Calculated properties

elementary step OCHNCHO* + O* → OCHNCO* + OH* on Cu(111); harmonic transition-state theory on r²SCAN+rVV10//rev-vdW-DF2 (remark: the same calculation in rev-vdW-DF2 missed its lab check on barriers); log10 of the forward rate constant in s⁻¹ (200 °C, per site at unit coverages) -2.5; log10 of the forward rate constant in s⁻¹ (300 °C, per site at unit coverages) 0.3; log10 of the forward rate constant in s⁻¹ (400 °C, per site at unit coverages) 2.2; log10 of the backward rate constant in s⁻¹ (300 °C, per site at unit coverages) 2.2
single Ir atom adsorbed at a close-packed step of W(110); transition-state theory on RPBE with r²SCAN+rVV10's prefactor (remark: the same calculation in r2SCAN+rVV10 missed its lab check on barriers); rate per path of hopping on the terrace (25 °C) 0.00047 s⁻¹; rate per path of hopping on the terrace (100 °C) 0.56 s⁻¹; rate per path of hopping on the terrace (250 °C) 1800 s⁻¹; rate per path of hopping on the terrace (400 °C) 160000 s⁻¹
loss of I⁻ from ZnBrI on gas-phase electron attachment to leave neutral ZnBr; PBE0-D3(BJ)//ωB97X-D3(BJ) (remark: not checked against measurements); thermochemical threshold energy at 0 K 0.24 eV
single H2O molecule on suspended single-layer h-BN containing a one-ring, six-atom vacancy with 6 singly H-terminated edge atoms; RPBE-D3(0) on r²SCAN+rVV10 geometries (remark: r2SCAN+rVV10 missed its lab check on the few such cases measured; partly strain, at r2SCAN+rVV10's lattice constant); energy relative to the free gas (at the transition state for passing through) 0.58 eV; barrier to pass through the sheet from its physisorption well 0.82 eV